Calculations on Y2Mg3In3 [Pmmm] with r2SCAN+rVV10 yield a K$_{0}$ of 57 GPa.

With r2SCAN meta-GGA, we obtain for a Ta4ZnB(001) slab [No. 124] a surface energy per unit area of 2.80 J m-2.

Calculations on Cs$_{2}$ZrGe$_{3}$O$_{9}$ [P6$_{3}$/m] with r2SCAN meta-GGA yield a net magnetization of 0.00 Bohr magnetons per atom.

Calculations on the zinc nickel oxide Zn$_{15}$NiO$_{16}$ [Cm] with r2SCANh yield a calculated energy band gap of 1.62 eV.